First-principles data

| formula | space group | case | functional | volume [Å³ per atom] |
|---|---|---|---|---|
| Fe₃Ni₅ | P2/m, #10 | - | EAM (force field) | 11.2 |
| BaSr₃Cl₄I₄ | I4mm, #107 | - | HSE06 | 36.9 |
| WPtAu | P4/nmm, #129 | - | r2SCAN | 16.2 |
| Y3PdZn2 | P4/mmm | - | r2SCAN+SOC | 22.2 |
| Fe4HfSi3 | P4/mmm | - | PBEsol | 11.3 |
| Pd5Sn | C2/m | - | PBEsol | 15.3 |
| KGeO₆I | P312, #149 | uniaxial strain ∥ [11̄00]: +2.4% | OFR2 | 14.8 |
| ordered In₀.₂₅Al₀.₇₅N | R3m, #160 | +1.2% (0001) biaxial strain | r2SCAN | 11.9 |